Calculated properties

[r²SCAN] RuBe8Sn3Si4P16 (space group I-4): formation energy per atom = -0.3 eV/atom
[r²SCAN] inverse Heusler Mn2CoSi (space group F-43m), (110) surface: Ead of O using r²SCAN = -1.23 eV, Ead of C using r²SCAN = 2.00 eV, E_ads(C) − E_ads(O) (r2SCAN) = 3.228 eV
[r²SCAN] K3Au3Ga (space group C2/m, #12), neutral K-site vacancy, K-rich: formation energy E_f = 1.1 eV
[HSE06 with spin-orbit coupling] BaBiBS4 (space group C2/m): difference between the direct and fundamental band gaps (HSE06+SOC) = 0.26 eV, decrease in the HSE06 bandgap on including SOC = 0.33 eV
[r2SCAN+rVV10] CsTb2Ag3Se5 (space group Cmcm, #63): bulk modulus B = 49 GPa
[r²SCAN] Sm3OSF5 (space group Pm, #6): formation energy per atom = -4.1 eV/atom
[r²SCAN] Sc4Si2N (space group Immm): net magnetic moment μ = 0.1 μ_B/atom
[HSE06] α-MnMoO4-type CrVO4 (space group C2/m): computed Eg = 3.8 eV; vs lab value: CrVO4 (phase II): band gap = 2.6 eV
[r2SCAN+rVV10] CsYHgSe3 (space group Cmcm, #63), neutral Se-site vacancy, Se-rich: formation energy E_f = 1.8 eV
[r²SCAN] AuBe5-type ZrNi5 (space group F-43m): D_calc = 8.70 g/cm^3, energy relative to competing phases = 0 meV/atom, atomization energy per atom = 5.11 eV/atom, DOS(EF) = 0.67 per eV per atom
[r²SCAN] MnNi3Ga (space group Cmmm, #65): max. atomic moment = 3.57 μB, saturation magnetisation μ_0M_s = 0.00 T, absolute value of the spin polarization at EF = 0.00 %, lowest energy among non-FM spin configurations, referenced to FM = -90 meV per magnetic atom
[PBEsol] Th5AsS4 (space group Immm): formation energy per atom = -1.8 eV/atom
[r²SCAN] Nb2Co (space group I4/mcm, #140): D_calc = 8.80 g/cm^3, energy relative to competing phases = -9 meV/atom, atomization energy per atom = 5.96 eV/atom, DOS(EF) = 0.83 per eV per atom
[r²SCAN] Sn3SiO5 (space group Cc, #9): bulk modulus B = 30 GPa
[RPBE] CaLaGe2 (space group Amm2), (001) surface: adsorption energy of intact N2 (RPBE) = -0.52 eV
[r²SCAN] NdBi2O4I (space group P4/mmm, #123): D_calc = 8.11 g/cm^3, energy relative to competing phases = -72 meV/atom